Simulation summary

CaMnCl6 (C2) by HSE -> calculated layer band gap 2.59 eV
C₂H₂AgN₇O₄ (P2₁2₁2₁, no. 19) by r2SCAN+rVV10 -> calculated layer band gap 2.93 eV, calculated layer least direct gap 2.95 eV
SrRe₂O₈ (P3̄m1, no. 164) by HSE -> calculated layer band gap 5.94 eV
ZrS₂ (P6₃/mmc, no. 194) by HSE -> calculated layer band gap 2.02 eV
SrAs₂O₄ (C2, no. 5) by HSE -> calculated layer band gap 5.23 eV
PdF2 (P21/c) by HSE -> calculated layer band gap 3.08 eV
InICl2 (P-1) by HSE -> calculated layer band gap 3.95 eV
Cu₂PtBr₆ (R3̄, no. 148) by HSE -> calculated layer band gap 1.83 eV
CeOI₂ (R3m, no. 160) by HSE -> calculated layer band gap 0.97 eV
ZnTeI (C2/m, no. 12) by HSE -> calculated layer band gap 2.27 eV
CrGeSe₄ (C2/m, no. 12) by r2SCAN+rVV10 -> calculated layer band gap 0.00 eV
MoO₂ (R3m, no. 160) by HSE -> calculated layer band gap 1.46 eV
BiSn₂S₄ (R3̄m, no. 166) by r2SCAN+rVV10 -> calculated layer band gap 0.00 eV
KGeH (P21/m) by HSE -> calculated layer band gap 0.92 eV
NaC₃H₂O₃N₃·H₂O (P1̄, no. 2) by HSE -> calculated layer band gap 6.17 eV
SnAs (C2/m, no. 12) by HSE -> calculated layer band gap 1.81 eV
CeSe₂I₂ (C2/m, no. 12) by HSE -> calculated layer band gap 1.61 eV
KNbOBr₂Cl₂ (C2, no. 5) by HSE -> calculated layer band gap 3.08 eV
Pb₂SeI₂ (R3̄m, no. 166) by HSE -> calculated layer band gap 2.15 eV
CuPd₂F₁₁ (Ibam, no. 72) by HSE -> calculated layer band gap 0.42 eV
Zn(NO₃)₂·2H₂O (P2₁/c, no. 14) by HSE -> calculated layer band gap 5.45 eV
BiSiSe₃ (R3̄, no. 148) by HSE -> calculated layer band gap 2.12 eV
CdGeI4 (C2/m) by r2SCAN+rVV10 -> calculated layer band gap 2.34 eV, calculated layer least direct gap 2.68 eV, calculated layer band gap with spin-orbit coupling 2.29 eV
MgPuCl6 (C2/m) by HSE -> calculated layer band gap 2.62 eV
UB2O6 (C2/c) by r2SCAN+rVV10 -> calculated layer band gap 2.90 eV, calculated layer least direct gap 2.93 eV, calculated layer band gap with spin-orbit coupling 2.49 eV
Au(O2)F (C2221) by r2SCAN+rVV10 -> calculated layer band gap 1.52 eV, calculated layer least direct gap 1.58 eV, calculated layer band gap with spin-orbit coupling 1.51 eV
V(SH)S (P2₁/m, no. 11) by r2SCAN+rVV10 -> calculated layer band gap 0.84 eV, calculated layer least direct gap within one spin 0.87 eV
TiOCl (Pmmn) by HSE -> calculated layer band gap 2.36 eV
GeAs (C2/m, no. 12) by r2SCAN+rVV10 -> calculated layer band gap 1.84 eV, calculated layer least direct gap 1.93 eV
Sn₂TeS₆ (P3̄1m, no. 162) by HSE -> calculated layer band gap 1.79 eV
Pd₂PtSe₆ (C2/m, no. 12) by HSE -> calculated layer band gap 1.28 eV